Calculated properties

[Ni(NH₃)₂(OH)(H₂O)₃]+ in aqueous media, six-coordinate octahedral, total spin 1 by B3LYP-D4/C-PCM with no outer waters -> Ni–NH3 bond length 2.087 Å, Ni–O(hydroxide) bond distance 2.029 Å, distance from Ni to the nearest coordinated water oxygen 2.157 Å, longest Ni–O(aqua) distance 2.257 Å